Calculated properties

formula & space group & case & theory & result \\
\hline
Mn$_3$Ga & I4/mmm & - & r2SCAN meta-GGA & energy of formation -0.16 eV/atom \\
Ca$_3$PuTi$_4$O$_{12}$ & Pm & - & r2SCAN+U & magnetisation 0.31 T; spin polarisation at Fermi level 98 % \\
Li$_3$SrTcN$_3$ & R$\bar{3}$ & - & r2SCAN meta-GGA & field gradient Vzz (N) -2.65 ×10²¹ V/m²; field gradient's asymmetry (N) 0.20; quadrupole coupling size (N) 1.31 MHz; highest NQR line (N) 1.05 MHz \\
Ni$_7$Rh & Fm$\bar{3}$m & - & r2SCAN meta-GGA & field gradient Vzz (Rh) 0.00 ×10²¹ V/m² \\
BaMgSn$_6$ & P4/mmm & - & r2SCAN meta-GGA & unscreened plasma energy of free electrons 5.32 eV; least unscreened plasma energy over polarisations 1.78 eV; lowest plasmon 11.91 eV; plasmonic quality −ε1/ε2 at 633 nm 0.16; sunlight absorbed by an opaque piece 35 %; daylight through a 10 nm film 21 % \\
Ba$_2$UN$_3$ & Cmme & - & r2SCAN meta-GGA & energy above hull 37 meV/atom; cohesive energy 5.16 eV/atom; density 7.21 g/cm³; formation energy with spin-orbit coupling -1.204 eV/atom \\
V6MoFe5 & Immm & - & r2SCAN meta-GGA & plasma frequency 3.69 eV; rms Fermi velocity 2.92 ×10⁵ m/s; resistivity times mean free path 11.4 ×10⁻¹⁶ Ω m²; lowest plasma frequency 3.51 eV; highest plasma frequency 3.85 eV; resistivity times mean free path along best axis 10.5 ×10⁻¹⁶ Ω m² \\
TlSe-type InGaSe$_2$ & - & - & r2SCAN+rVV10 & electrons per atom (filled shells, In 5s) 1.3; band centre from the Fermi level (filled shells, In 5s) -4.39 eV; electrons per atom (filled shells, In 5p) 1.5; electrons per atom (filled shells, Ga 4s) 1.0; band centre from the Fermi level (filled shells, Ga 4s) -7.77 eV; electrons per atom (filled shells, Ga 4p) 1.7 \\
Rb$_2$NaGeAs$_2$ & Ibam & - & HSE06 hybrid DFT & calculated band gap 0.00 eV \\
Pd6Sn2S & P-62m & 119Sn Mössbauer spectrum & r2SCAN meta-GGA & isomer shift against CaSnO3 or SnO2 (Sn) 1.62 mm/s; quadrupole splitting (Sn) -1.27 mm/s; field gradient Vzz (Sn) 15.3 ×10²¹ V/m²; field gradient's asymmetry (Sn) 0.00 \\
RbBa2Cr2Cl11 & I4/mmm & - & r2SCAN+U+rVV10 & volume 27.6 Å³/atom \\
YNi$_5$Al$_7$ & Imm2 & - & r2SCAN meta-GGA & mean Bader basin volume (Y) 14.5 Å³; mean Bader basin volume (Ni) 19.0 Å³; mean Bader basin volume (Al) 10.0 Å³ \\
Y$_3$Rh$_7$Zn$_2$ & R$\bar{3}$m & - & r2SCAN meta-GGA & volume 17.0 Å³/atom \\
LiTlCo$_2$F$_8$ & Cmmm & - & HSE06 hybrid DFT & sizes of the largest moments within atomic spheres (Co) 2.64 μB \\
ScMnCo4 & F-43m & - & r2SCAN meta-GGA & net moment 1.65 μB/atom \\
AgScSnS$_3$ & Pnma & - & r2SCAN shifted to the HSE06 gap & refractive index at 589 nm (along a) 3.47; refractive index at 589 nm (along b) 3.27; refractive index at 589 nm (along c) 3.30 \\
BaBiRuO$_6$ & P312 & - & r2SCAN meta-GGA & energy of formation -1.57 eV/atom \\
Rh2PtGa2 & P-3m1 & - & r2SCAN meta-GGA & elastic constant (C11) 278 GPa; elastic constant (C12) 152 GPa; elastic constant (C13) 132 GPa; elastic constant (C33) 270 GPa; elastic constant (C44) 51.0 GPa; elastic constant (C14) -9.5 GPa \\
PbVO$_3$Cl & Pnma & - & r2SCAN+rVV10 & electron mass within layers 2.6 m_e; electron density of states mass 7.3 m_e; effective density of conduction states at 300 K 5e+20 per cm³; distance to the next conduction band 0.00 eV; hole mass 2.9 m_e; hole mass within layers 2.8 m_e \\
MgAs$_4$ & P4$_1$2$_1$2 & - & r2SCAN meta-GGA & gap slope with pressure -21.0 meV/GPa; calculated gap slope with log volume 1.03 eV; calculated least direct gap slope with log volume 0.97 eV; hydrostatic bulk modulus 49.3 GPa \\
C$_2$H$_7$K$_2$NO$_{13}$V$_2$ & P$\bar{1}$ & - & r2SCAN meta-GGA & r2SCAN gap without the coupling 2.78 eV \\
LiCrAl6 & P4/mmm & - & r2SCAN meta-GGA & absorption of a small sphere in water (400 to 700 nm) 8.3 μm²/μm³; absorption of a small sphere in water (700 to 1350 nm) 2.5 μm²/μm³ \\
Sc2RuC2 & P4/mbm & 99Ru Mössbauer spectrum & r2SCAN meta-GGA & isomer shift against Ru metal (Ru) -0.23 mm/s; quadrupole coupling (Ru) -0.04 mm/s \\
Ca$_2$PtZn$_6$ & P$\bar{3}$m1 & - & r2SCAN meta-GGA & mean Bader basin volume (Ca) 13.6 Å³; mean Bader basin volume (Pt) 27.4 Å³; mean Bader basin volume (Zn) 17.7 Å³ \\